Q: What does DFT-HSE06 give for orthorhombic BaLaAuO3 in Cmcm?
A: The computed bandgap is 3.52 eV.

Q: What does DFT-HSE06 give for hexagonal ZrSe in P6_3/mmc?
A: The computed bandgap is 0.00 eV.